First-principles data

formula	system	method	remark	result
unmodified copper (111)	ordered monolayer of the thiol C6HF5S (R-SH → RS* + ½ H2, R = pentafluorophenyl), 3.64 molecules/nm², 2 per cell	rev-vdW-DF2	this kind of calculation missed its lab check; without the metal adatoms that real thiolates bind; such changes were mostly too negative	overlayer-induced change in work function ΔW 0.24 eV
unmodified ruthenium (0001)	ordered monolayer of the phosphonic acid C4H11O3P (R-PO(OH)2 → RPO3H* + ½ H2, R = butyl), 3.97 molecules/nm², 1 per cell	rev-vdW-DF2	this kind of calculation missed its lab check; such changes were mostly too negative	overlayer-induced change in work function ΔW -2.55 eV
bare m-HfO2(001) surface	ordered monolayer of the alcohol C12H26O (R-OH → RO* + H*, R = dodecyl, H* on a surface anion), 3.79 molecules/nm², 1 per cell	r2SCAN+rVV10 on rev-vdW-DF2 geometries	this kind of calculation missed its lab check; such changes were mostly too negative	work function shift ΔΦ on coating (vacuum-level step, excluding band bending) -1.52 eV
clean (100) facet of TiN	ordered monolayer of the carboxylic acid C13H10O2 (R-COOH → RCOO* + ½ H2, R = biphenyl-4-yl), 3.74 molecules/nm², 1 per cell	rev-vdW-DF2	this kind of calculation missed its lab check; such changes were mostly too negative	overlayer-induced change in work function ΔW -0.15 eV
pristine α-Al2O3(0001)	ordered monolayer of the carboxylic acid C13H23F3O2 (R-COOH → RCOO* + H*, R = 12,12,12-trifluorododecyl, H* on a surface anion), 2.56 molecules/nm², 1 per cell	optB88-vdW on rev-vdW-DF2 geometries	this kind of calculation missed its lab check; such changes were mostly too negative	work function shift ΔΦ on coating (vacuum-level step, excluding band bending) -1.01 eV
unmodified cobalt (0001)	ordered monolayer of the alcohol C4H10O (R-OH → RO* + ½ H2, R = butyl), 3.81 molecules/nm², 1 per cell	r2SCAN+rVV10 on rev-vdW-DF2 geometries	this kind of calculation missed its lab check; such changes were mostly too negative	overlayer-induced change in work function ΔW -1.86 eV
unmodified molybdenum (110)	ordered monolayer of the amine C4H11N (R-NH2 → RNH2*, R = butyl), 4.09 molecules/nm², 2 per cell	optB88-vdW on rev-vdW-DF2 geometries	this kind of calculation missed its lab check; such changes were mostly too negative; noisy by about 0.05 eV	overlayer-induced change in work function ΔW -2.50 eV
bare anatase TiO2(101)	ordered monolayer of the thiol C10H5F17S (R-SH → RS* + H*, R = 1H,1H,2H,2H-perfluorodecyl, H* on a surface anion), 3.45 molecules per nm², 2 per cell	BEEF-vdW on rev-vdW-DF2 geometries	this kind of calculation missed its lab check; such changes were mostly too negative; protons moved, so the layer isn't quite the equation's product	work function shift ΔΦ on coating (vacuum-level step, excluding band bending) 0.31 eV
clean (111) facet of Cu2O	ordered monolayer of the phosphonic acid C6H7O3P (R-PO(OH)2 → RPO3H* + H*, R = phenyl, H* on a surface anion), 3.23 molecules/nm², 1 per cell	optB88-vdW on rev-vdW-DF2 geometries	this kind of calculation missed its lab check; such changes were mostly too negative; a non-stoichiometric surface may be more stable; includes a rearrangement of the surface	work function shift ΔΦ on coating (vacuum-level step, excluding band bending) -1.02 eV
SiO2(0001) (α-quartz, 9.7 geminal SiOH/nm²)	ordered monolayer of the aminosilane C8H21NSi (O-H* + R-SiMe2(NMe2) → O-SiMe2R* + HNMe2, R = butyl), 2.44 molecules/nm², 2 per cell	r2SCAN+rVV10 on rev-vdW-DF2 geometries	this kind of calculation missed its lab check; such changes were mostly too negative	work function shift ΔΦ on coating (vacuum-level step, excluding band bending) -0.97 eV
unmodified silver (111)	ordered monolayer of the thiol C2H6S (R-SH → RS* + ½ H2, R = ethyl), 4.63 molecules/nm², 1 per cell	optB88-vdW on rev-vdW-DF2 geometries	this kind of calculation missed its lab check; without the metal adatoms that real thiolates bind; such changes were mostly too negative; noisy by about 0.05 eV	overlayer-induced change in work function ΔW -0.63 eV
unmodified gold (111)	ordered monolayer of the thiol C18H38S (R-SH → RS* + ½ H2, R = octadecyl), 3.92 molecules/nm², 2 per cell	r2SCAN+rVV10 on rev-vdW-DF2 geometries	this kind of calculation missed its lab check; without the metal adatoms that real thiolates bind; such changes were mostly too negative; without the herringbone reconstruction	overlayer-induced change in work function ΔW -1.37 eV
unmodified tungsten (110)	ordered monolayer of the carboxylic acid C12H24O3 (R-COOH → RCOO* + ½ H2, R = 11-hydroxyundecyl), 4.72 molecules/nm², 1 per cell	r2SCAN+rVV10 on rev-vdW-DF2 geometries	this kind of calculation missed its lab check; such changes were mostly too negative	overlayer-induced change in work function ΔW -1.96 eV
unmodified tantalum (110)	ordered monolayer of the phosphonic acid C4H11O3P (R-PO(OH)2 → RPO3H* + ½ H2, R = butyl), 5.21 molecules/nm², 2 per cell	optB88-vdW on rev-vdW-DF2 geometries	this kind of calculation missed its lab check; such changes were mostly too negative; noisy by about 0.05 eV; a proton has passed between the heads, so the equation gives their average form	overlayer-induced change in work function ΔW -2.69 eV